Computed values

| Formula | Symmetry | System | Method | Remark | Result |
|---|---|---|---|---|---|
| AlYGe | #109 | - | PBEsol | doubtful | density of states within about 0.2 eV of the Fermi level 0.140 states/eV per atom |
| Cs2ClBr | #123 | biaxially strained by -3% in the (001) plane | PBEsol | - | lowest optical phonon at the zone centre (negative if imaginary) 39.19 cm⁻¹; mean electronic relative permittivity 3.181; long-wavelength refractive index (mean over directions) 1.784; birefringence (extraordinary less ordinary index) 0.012 |
| AlTi3B2 | #194 | - | PBE | - | formation energy -0.35 eV per atom |
| In3PSb2 | #119 | (001)-plane biaxial strain: +1.5%, cell clamped out of plane | PBE | - | calculated band gap 0.00 eV |